DFT results

Ni(001) on a Ru-terminated caesium chloride-structured RuSi(111) substrate
functional: r²SCAN+rVV10
remark: this method failed its lab check
separation work: 3.85 J/m2
work of adhesion (lesser of the work of separation and twice the metal surface energy): 3.85 J/m2
contact angle (CA): 71 °